amorphous Si$_{40}$O$_{40}$N$_{18}$C$_{10}$H$_{14}$ cell representing SiOCN with 11 at.% H, reaction Si-C + HBr → Si-Br + H-C of one molecule with one Si-C bond, mean over 3 typical bonds / rev-vdW-DF2 on r²SCAN+rVV10 geometries (remark: barely checked against measurements; the glass is a bond-switching model; probably about 0.2 eV too low, to judge by coupled cluster on molecules; many such bonds gave no path; at some sites a higher saddle may lie on the way) / transition-state energy relative to the gas-phase molecule and pristine glass 1.89 eV / activation barrier ΔE‡ referenced to the molecule's most stable precursor state at the bond 2.47 eV